Formula, Space group, System, Method, Remark, Result, expt.
MgSnO2, P4mm, -, rVV10, -, atomic volume 18.1 A^3/atom, -
InBiSe₃, -, "ultrathin sheet, uniaxial strain εyy = +1.2%, y in-plane and ⊥ shortest lattice vector", PBE, -, in-plane strain perpendicular to the loading direction -0.425 %, -
PdNiSi2, Pmn21, -2.4% uniaxial strain along [010], PBE, "doubtful: the k-mesh, or the interpolation on it, may be too coarse", electronic density of states near the Fermi level (within about 0.2 eV) 0.247 states/eV per atom, -
ZnBeO₂, I4̄2d, -, MACE-MPA-0 (machine-learned potential), -, atomic volume 9.3 A^3/atom, -
CdHg5S6, Pm, -0.75% biaxial strain in the (001) plane, PBEsol, -, calculated energy gap 0.00 eV, -
V₂ScN₂Cl, P6̄m2, -, PBE, -, calculated energy gap 0.00 eV, -
AlAs, -, "-4.5% (110) biaxial strain, out-of-plane dimension fixed", GW (G₀W₀@LDA), -, calculated lowest direct band-gap energy E_dir 3.050 eV, "unstrained AlAs (cubic, F-43m): smallest direct gap 2.95 eV"
Pt₄MgCd, P6̄, -, SevenNet-0 (machine-learned potential), without LO-TO splitting, maximum zone-center phonon frequency (no LO-TO splitting) 242 1/cm, -